O vacancy with 2 neighboring O replaced by 2 N, near the a-HfO2/a-In2O3 interface, 2.4 angstroms inside the In2O3 (amorphous) from interface 1 | HSE06 hybrid DFT (remark: one site in one model; a metastable level; the glass itself may hold the carrier; includes a wider rearrangement of the stack; this method missed its lab check) | transition level above valence band of amorphous In2O3 (+1/0): 1.38 eV